Simulation summary

r2SCAN+rVV10 run on hydroxylated α-cristobalite SiO2(101) (single silanols, 4.9 OH/nm²), band of the skeletal bend at CH bonded to two C and Ir (mixed with the rock of CH2 bonded to two C; the highest in wavenumber of 4 such; one mode per cell) at the reacting site after the step O-H* + Ir(MeCp)(chd) → O-Ir(chd)* + MeCpH (chd = 1,3-cyclohexadiene), supercell cross-section 1.6 nm² (remark: not checked against measurements; the product may have lower forms) finished: infrared intensity (per cell, field normal to the surface) = 0.4 km/mol
rev-vdW-DF2 run on clean Ru(0001), band of the symmetric In-C stretch of CH3 bonded to In (one mode per cell) at the reacting site after the step InMe3 → InMe2* + Me*, supercell cross-section 1.0 nm² (remark: not checked against measurements; the product may have lower forms) finished: infrared intensity (per cell, field normal to the surface) = 2.9 km/mol
rev-vdW-DF2 run on otherwise H-covered Si(001)-2×1, band of the bend of GeH bonded to Ge and two Si (2 modes per cell) at the reacting site after the step SiH4(g) → SiH3* + H* (at the two atoms of one dimer (bare Ge and bare Ge)), 2.4 nm² cell (remark: not checked against measurements; the product may have lower forms) finished: infrared intensity (per cell, field normal to the surface) = 0.5 km/mol
rev-vdW-DF2 run on amorphous HfO2 with 6.7 OH per nm², band of the O-H stretch of hydrogen-bonded OH bonded to two Hf (one mode per cell) at the reacting site before the step O-H* + SiMe3(NMe2) → O-SiMe3* + HNMe2, 1.2 nm² cell (remark: not checked against measurements; one small patch, and a learned potential made the glass) finished: infrared intensity (per cell, field normal to the surface) = 6.8 km/mol